Relaxed structures from a DFT study of Si on In's site at the perfect screw dislocation in InP (F-43m)

They can include metastable forms and reference structures, such as a clean host or a free molecule. Learned potentials proposed many of the starting structures, and made any amorphous part.

The defect in the dipole's cell (In287P288Si, charge -1), relaxed in r2SCAN:
576
Lattice="22.1075 -20.4519 2.0873 21.4886 20.4519 -2.0897 0 0 16.707" pbc="T T T"
In 31.324 10.639 -1.001
P 14.396 9.728 -0.801
P 28.898 9.848 -0.771
In 14.392 7.173 -0.712
P 26.485 6.445 -0.6
P 21.652 9.803 -0.566
In 16.806 10.589 -0.64
In 24.061 10.676 -0.605
P 16.808 13.143 -0.602
In 26.465 14.105 -0.624
P 19.253 6.372 -0.547
In 21.661 7.246 -0.523
P 24.054 13.234 -0.53
In 19.21 14.021 -0.505
In 19.283 3.82 -0.388
P 19.19 16.573 -0.332
In 21.584 17.46 -0.311
In 42.368 0.412 0.05
P 21.492 20.005 0.001
P 39.99 -0.487 0.054
In 6.024 0.497 0.116
In 31.132 0.587 0.188
In 14.702 -3.077 0.412
P 5.919 3.037 0.422
In 29.128 -2.956 0.456
In 37.406 3.729 0.484
P 12.35 -4.049 0.742
P 35.006 2.797 0.66
In 8.327 3.854 0.678
P 31.633 -7.233 0.828
In 12.288 -6.569 0.829
P 8.331 6.421 0.779
In 32.556 7.206 0.947
P 10.751 9.786 1.006
P 32.551 9.773 1.048
In 10.748 7.223 1.122
P 9.841 -7.252 1.197
In 34.044 -6.419 1.196
P 34.042 -3.856 1.222
In 13.171 10.61 1.247
In 30.126 3.924 1.345
P 30.121 6.462 1.283
In 27.696 10.696 1.347
P 13.23 2.891 1.374
P 15.616 6.341 1.413
P 27.7 13.261 1.43
P 11.15 -0.614 1.521
In 18.026 7.204 1.525
In 25.282 7.282 1.5
P 18.021 9.76 1.465
P 25.281 9.84 1.474
In 20.428 10.633 1.523
In 15.58 14.008 1.468
In 36.445 -3.033 1.637
In 7.344 -2.879 1.574
P 27.724 3.035 1.604
In 15.628 3.783 1.576
P 22.875 6.405 1.574
P 20.419 13.188 1.584
In 22.824 14.063 1.577
P 4.947 -3.787 1.657
P 20.496 2.964 1.732
In 22.896 3.849 1.727
P 22.792 16.615 1.759
In 27.695 0.478 1.899
P 25.336 -0.414 2.048
In 13.459 0.383 2
P 18.203 -0.47 2.108
P 36.235 -0.512 2.074
In 20.596 0.419 2.059
In 38.659 0.358 2.127
In 2.379 0.454 2.099
P 7.239 -0.357 2.182
P 20.803 -17.491 2.429
In 23.202 -16.603 2.427
P 23.111 -3.834 2.378
In 18.285 -3.02 2.381
In 25.518 -2.949 2.428
P 15.886 -3.9 2.526
P 38.634 2.905 2.541
In 4.717 3.881 2.527
P 23.179 -14.047 2.573
In 18.32 -13.272 2.622
In 25.585 -13.176 2.646
In 20.734 -9.829 2.618
P 20.731 -7.269 2.556
In 23.139 -6.388 2.56
P 30.435 -3.792 2.602
P 15.91 -14.154 2.732
P 18.325 -10.709 2.677
P 25.585 -10.617 2.666
P 27.994 -7.185 2.696
In 15.895 -6.457 2.67
In 11.039 -3.022 2.701
In 27.992 -9.739 2.802
P 9.553 3.127 2.838
In 13.486 -9.873 2.901
P 13.491 -7.315 2.931
In 30.417 -6.342 2.867
Si 31.205 0.588 2.95
In 33.77 3.671 2.852
P 33.75 6.261 2.974
In 9.486 0.591 3.091
In 32.81 -2.915 3.244
In 31.335 10.651 3.175
P 35.278 -7.288 3.3
In 8.631 -6.336 3.331
P 11.985 6.354 3.263
P 31.326 2.852 3.362
In 11.988 3.782 3.386
In 28.917 7.266 3.411
P 14.382 9.773 3.377
P 28.914 9.83 3.408
P 8.667 -3.76 3.525
In 14.393 7.21 3.468
In 16.798 10.614 3.537
In 26.46 14.096 3.546
P 19.244 6.356 3.629
P 26.5 6.431 3.578
P 21.647 9.794 3.609
In 24.056 10.667 3.574
P 16.788 13.17 3.574
P 24.052 13.224 3.644
P 37.674 -3.896 3.713
P 16.853 2.918 3.712
In 26.527 3.874 3.698
In 21.65 7.237 3.653
In 19.194 14.038 3.675
In 3.702 -2.951 3.791
In 40.067 -3.02 3.85
P 24.125 3.002 3.824
In 19.262 3.799 3.791
P 19.162 16.591 3.849
P 29.202 -0.249 3.871
In 21.561 17.472 3.871
P 39.978 -0.475 4.148
In 16.895 0.381 4.13
In 24.212 0.456 4.14
P 32.618 -0.582 4.192
P 14.456 -0.491 4.246
P 3.534 -0.416 4.177
P 21.827 -0.442 4.154
In 42.366 0.414 4.188
P 21.456 20.018 4.183
In 34.998 0.324 4.298
In 5.906 0.458 4.256
In 21.904 -2.99 4.449
P 24.426 -17.45 4.495
In 19.551 -16.661 4.539
P 19.504 -3.879 4.475
P 26.82 -3.722 4.547
In 19.519 -6.435 4.642
In 14.635 -3.037 4.587
In 29.264 -2.825 4.603
P 5.945 3.022 4.599
P 19.548 -14.098 4.694
P 26.806 -14.014 4.739
In 21.956 -13.211 4.667
P 21.963 -10.647 4.706
In 24.375 -9.761 4.741
P 17.115 -7.319 4.741
P 24.387 -7.195 4.663
In 37.382 3.739 4.683
In 17.107 -9.88 4.78
In 26.803 -6.295 4.753
In 14.682 -13.333 4.86
In 29.214 -13.154 4.92
P 14.702 -10.766 4.942
P 29.218 -10.598 4.906
P 12.196 -3.785 4.891
P 34.98 2.861 4.906
In 8.327 3.973 4.899
P 31.644 -7.213 5.006
In 12.232 -6.382 4.997
P 8.319 6.506 4.967
In 31.638 -9.77 5.136
In 32.554 7.168 5.12
P 32.548 9.744 5.213
P 10.753 9.813 5.181
In 10.756 7.25 5.294
P 9.836 -7.229 5.377
In 34.068 -6.405 5.36
P 34.066 -3.877 5.368
P 30.152 6.319 5.431
In 13.164 10.653 5.438
In 27.687 10.69 5.51
P 13.212 2.828 5.583
In 30.177 3.726 5.582
P 15.608 6.318 5.58
P 18.019 9.756 5.631
P 25.277 9.825 5.647
P 27.681 13.247 5.605
In 7.366 -2.924 5.724
P 22.873 6.403 5.746
In 18.018 7.197 5.697
In 25.282 7.265 5.673
In 20.427 10.633 5.695
P 20.423 13.191 5.749
In 15.569 14.022 5.658
In 22.829 14.069 5.748
P 4.954 -3.802 5.825
In 36.447 -3.024 5.801
P 27.732 3.025 5.797
In 15.612 3.753 5.76
P 20.501 2.963 5.899
In 22.904 3.849 5.892
P 22.806 16.625 5.921
In 9.46 0.555 6.043
In 27.962 0.498 6.074
P 18.2 -0.483 6.197
P 25.517 -0.384 6.203
In 20.585 0.415 6.185
P 36.42 -0.506 6.253
P 7.122 -0.416 6.306
In 38.778 0.369 6.275
In 2.361 0.455 6.308
In 13.352 0.345 6.431
In 18.271 -3.028 6.535
P 20.796 -17.49 6.595
In 23.195 -16.606 6.593
P 23.145 -3.818 6.557
In 25.556 -2.925 6.597
P 23.185 -14.047 6.743
P 20.744 -7.259 6.737
In 23.154 -6.376 6.735
P 15.875 -3.917 6.655
P 38.661 2.912 6.71
In 4.711 3.881 6.675
In 18.318 -13.264 6.8
In 25.591 -13.165 6.819
P 25.594 -10.606 6.839
In 20.739 -9.82 6.795
In 15.889 -6.473 6.826
P 30.474 -3.724 6.814
P 15.911 -14.143 6.927
P 18.33 -10.7 6.86
P 28.015 -7.171 6.869
In 13.477 -9.886 7.034
In 28.007 -9.733 6.969
P 13.478 -7.324 7.024
In 30.431 -6.286 7.034
P 9.542 2.992 6.966
In 11.042 -3.132 7.131
In 33.73 3.724 7.114
P 33.77 6.314 7.174
P 33.046 -0.4 7.266
In 31.325 10.625 7.341
In 32.891 -2.892 7.419
P 11.97 6.349 7.429
P 35.256 -7.238 7.511
In 8.608 -6.36 7.518
In 11.941 3.783 7.534
In 28.921 7.245 7.521
P 14.392 9.742 7.528
P 11.149 -0.615 7.611
In 14.39 7.185 7.631
P 28.906 9.809 7.555
P 8.615 -3.8 7.736
P 31.343 2.933 7.694
P 26.504 6.412 7.745
In 16.802 10.601 7.707
In 24.062 10.674 7.744
P 16.802 13.155 7.738
In 26.464 14.105 7.723
P 19.253 6.374 7.802
In 21.661 7.246 7.828
P 21.652 9.803 7.783
P 24.054 13.233 7.819
In 19.204 14.029 7.844
P 37.646 -3.882 7.911
P 16.886 2.931 7.888
In 26.527 3.854 7.904
In 40.043 -3.013 8.043
In 3.718 -2.937 7.956
P 24.117 2.997 7.993
In 19.283 3.822 7.959
P 19.184 16.582 8.01
In 21.58 17.466 8.037
In 24.211 0.447 8.241
P 3.62 -0.398 8.349
P 21.802 -0.433 8.299
P 28.984 -0.393 8.282
In 17.1 0.403 8.295
P 21.484 20.012 8.337
P 14.769 -0.537 8.393
P 39.953 -0.468 8.375
In 35.115 0.297 8.441
In 42.341 0.415 8.387
In 6.019 0.499 8.467
P 19.489 -3.864 8.642
In 21.895 -2.98 8.608
P 24.416 -17.446 8.668
In 19.564 -16.647 8.712
P 26.766 -3.792 8.737
In 21.962 -13.213 8.837
P 24.371 -7.221 8.841
In 19.513 -6.421 8.814
In 14.699 -3.079 8.761
In 29.181 -2.904 8.817
In 31.339 0.49 8.797
P 5.917 3.039 8.772
In 37.413 3.76 8.846
P 19.557 -14.089 8.865
P 26.808 -14.011 8.913
P 21.963 -10.654 8.88
In 24.372 -9.777 8.917
P 17.104 -7.294 8.918
In 26.783 -6.344 8.93
In 14.688 -13.277 9.043
In 17.105 -9.857 8.957
In 8.325 3.855 9.029
In 29.209 -13.131 9.126
P 14.69 -10.705 9.119
P 29.218 -10.576 9.093
P 12.348 -4.053 9.092
P 35.035 2.854 9.086
P 8.329 6.422 9.128
P 31.639 -7.187 9.185
In 12.286 -6.574 9.177
In 31.642 -9.754 9.315
In 32.561 7.224 9.297
P 10.751 9.786 9.351
P 32.555 9.79 9.4
P 9.84 -7.263 9.544
In 10.747 7.222 9.471
In 34.036 -6.328 9.574
P 30.118 6.504 9.628
In 13.176 10.595 9.587
P 33.997 -3.752 9.663
P 13.23 2.889 9.723
In 30.135 3.969 9.712
In 27.703 10.685 9.674
P 15.616 6.34 9.754
In 25.292 7.273 9.836
P 18.021 9.76 9.809
P 25.285 9.833 9.817
P 27.701 13.252 9.77
In 15.59 13.992 9.826
In 7.342 -2.88 9.924
P 11.151 -0.616 9.873
In 15.628 3.781 9.922
P 22.881 6.401 9.918
In 18.026 7.203 9.873
In 20.429 10.633 9.871
P 20.42 13.189 9.929
In 22.825 14.064 9.925
P 4.945 -3.787 10.005
In 36.429 -3.041 10.018
P 27.747 3.019 9.99
P 20.497 2.964 10.076
In 22.9 3.844 10.067
P 22.793 16.617 10.105
In 13.46 0.381 10.35
In 27.707 0.452 10.3
P 18.207 -0.467 10.448
P 25.332 -0.417 10.395
In 20.603 0.418 10.384
In 2.374 0.455 10.444
P 36.345 -0.509 10.508
P 7.236 -0.357 10.531
In 38.738 0.39 10.505
P 23.106 -3.836 10.726
In 18.287 -3.016 10.725
P 20.801 -17.487 10.772
In 23.2 -16.601 10.774
In 25.51 -2.951 10.772
P 23.182 -14.044 10.922
P 20.732 -7.265 10.906
In 23.14 -6.388 10.907
P 15.887 -3.895 10.875
P 38.667 2.931 10.892
In 4.715 3.877 10.878
In 18.335 -13.256 10.973
In 25.589 -13.172 10.996
P 18.333 -10.696 11.028
P 25.593 -10.611 11.018
In 20.74 -9.823 10.967
In 15.897 -6.451 11.019
P 30.463 -3.73 11.031
P 15.929 -14.125 11.091
P 28.011 -7.169 11.057
In 11.039 -3.024 11.052
In 28.002 -9.727 11.154
In 30.434 -6.303 11.233
P 9.551 3.123 11.189
In 33.795 3.793 11.233
In 13.489 -9.861 11.251
P 13.493 -7.304 11.281
P 33.785 6.361 11.344
In 9.484 0.588 11.442
In 31.336 10.668 11.524
P 35.292 -7.306 11.632
In 31.229 0.642 11.638
P 11.984 6.346 11.611
In 8.631 -6.339 11.677
In 11.987 3.775 11.736
P 14.39 9.75 11.717
In 32.839 -2.965 11.844
P 31.348 3.184 11.805
In 14.397 7.192 11.815
In 28.902 7.307 11.75
P 28.908 9.864 11.756
P 8.666 -3.762 11.874
P 26.496 6.441 11.928
In 16.804 10.598 11.888
In 24.06 10.665 11.917
P 16.802 13.152 11.925
In 26.465 14.089 11.891
In 26.514 3.883 12.049
P 19.245 6.355 11.978
In 21.654 7.234 11.999
P 21.65 9.792 11.957
P 24.054 13.223 11.992
In 19.206 14.028 12.027
P 37.697 -3.911 12.067
In 3.704 -2.952 12.14
P 16.852 2.92 12.061
In 19.262 3.797 12.137
In 40.087 -3.023 12.206
P 24.112 3.007 12.173
P 19.181 16.581 12.2
In 21.577 17.469 12.224
P 28.974 -0.352 12.415
P 40.029 -0.476 12.52
P 3.531 -0.417 12.524
P 21.794 -0.445 12.493
In 16.9 0.382 12.475
In 42.408 0.417 12.548
In 24.166 0.46 12.465
P 21.476 20.014 12.548
P 14.46 -0.488 12.596
In 5.904 0.455 12.607
In 35.234 0.379 12.678
P 24.423 -17.45 12.843
P 19.495 -3.875 12.824
In 21.892 -2.991 12.792
In 19.579 -16.647 12.891
P 26.736 -3.783 12.912
In 14.638 -3.034 12.938
P 19.559 -14.088 13.046
In 21.964 -13.211 13.019
P 24.36 -7.219 13.017
In 19.522 -6.429 12.992
In 29.136 -2.872 12.988
P 5.941 3.018 12.952
In 37.434 3.773 13.03
P 26.802 -14.019 13.09
P 21.959 -10.652 13.058
In 17.123 -9.858 13.131
In 24.368 -9.778 13.093
P 17.118 -7.302 13.093
In 26.771 -6.34 13.11
In 14.715 -13.279 13.212
P 12.197 -3.778 13.243
P 32.904 -0.581 13.16
P 35.033 2.899 13.246
In 29.21 -13.165 13.271
P 14.718 -10.723 13.297
P 29.211 -10.61 13.259
In 12.235 -6.373 13.349
In 8.324 3.964 13.251
P 8.314 6.496 13.32
P 31.641 -7.243 13.362
In 31.634 -9.8 13.487
In 32.545 7.219 13.472
P 10.754 9.786 13.532
In 10.755 7.228 13.647
P 32.549 9.785 13.573
P 9.837 -7.215 13.729
In 34.089 -6.547 13.727
P 34.15 -4.027 13.789
P 30.115 6.459 13.82
In 13.18 10.584 13.796
P 13.213 2.827 13.937
In 30.104 3.902 13.925
P 15.609 6.314 13.937
In 27.685 10.7 13.869
In 25.276 7.279 14.019
P 18.022 9.749 13.987
P 25.274 9.836 14
In 20.431 10.626 14.047
P 27.681 13.256 13.961
In 15.589 13.985 14.015
In 7.367 -2.926 14.076
In 15.614 3.749 14.114
P 22.87 6.406 14.098
In 18.021 7.19 14.05
P 20.429 13.184 14.105
In 22.835 14.064 14.101
P 4.956 -3.806 14.174
In 36.504 -3.082 14.174
P 27.702 3.05 14.16
In 22.892 3.851 14.244
P 20.493 2.964 14.252
P 22.812 16.62 14.278
In 27.751 0.503 14.441
In 9.459 0.552 14.395
In 20.575 0.416 14.538
P 36.557 -0.552 14.609
P 18.192 -0.481 14.552
P 25.366 -0.398 14.576
P 7.121 -0.417 14.658
In 38.889 0.387 14.661
In 2.376 0.453 14.667
In 13.357 0.344 14.785
In 23.207 -16.606 14.95
P 23.101 -3.832 14.912
In 18.27 -3.026 14.889
P 20.812 -17.489 14.95
P 15.874 -3.91 15.01
In 25.499 -2.936 14.953
In 4.713 3.876 15.033
P 23.185 -14.05 15.099
In 20.74 -9.821 15.149
P 20.73 -7.263 15.091
In 23.138 -6.387 15.089
P 38.686 2.918 15.063
In 18.337 -13.252 15.153
In 25.59 -13.176 15.175
P 18.333 -10.692 15.214
P 25.583 -10.621 15.194
P 27.988 -7.208 15.225
In 15.893 -6.465 15.181
P 30.405 -3.805 15.16
P 15.93 -14.117 15.278
In 27.997 -9.764 15.326
P 9.541 2.988 15.32
In 13.483 -9.866 15.389
P 13.48 -7.307 15.38
In 30.406 -6.361 15.394
P 32.926 -0.614 15.434
In 33.743 3.761 15.416
In 11.044 -3.13 15.487
P 33.764 6.334 15.513
In 32.84 -3.152 15.759
P 11.969 6.343 15.787
P 35.29 -7.321 15.87
In 8.61 -6.355 15.874
In 11.94 3.778 15.891
In 28.893 7.296 15.921
P 11.152 -0.613 15.965
P 31.326 3.003 15.964
P 8.616 -3.795 16.091
P 16.885 2.932 16.248
In 26.493 3.892 16.243
P 37.687 -3.919 16.276
In 3.724 -2.941 16.31
In 40.075 -3.027 16.397
P 24.097 3.005 16.353
P 28.851 -0.454 16.561
In 35.156 0.289 16.595
In 24.149 0.456 16.631
P 3.626 -0.402 16.71
P 21.759 -0.438 16.672
In 17.103 0.404 16.656
P 14.771 -0.535 16.752
P 24.419 -17.449 17.028
P 19.477 -3.868 17.002
In 21.88 -2.984 16.974
In 19.59 -16.642 17.07
P 26.717 -3.814 17.078
P 19.56 -14.088 17.223
In 21.965 -13.215 17.195
P 21.956 -10.658 17.237
P 24.352 -7.232 17.195
In 19.509 -6.425 17.172
P 26.804 -14.019 17.271
In 17.105 -9.858 17.312
In 24.364 -9.787 17.272
P 17.1 -7.296 17.274
In 26.761 -6.365 17.282
In 14.693 -13.273 17.39
In 29.206 -13.146 17.483
P 14.689 -10.704 17.473
P 29.211 -10.594 17.45
In 31.641 -9.793 17.668
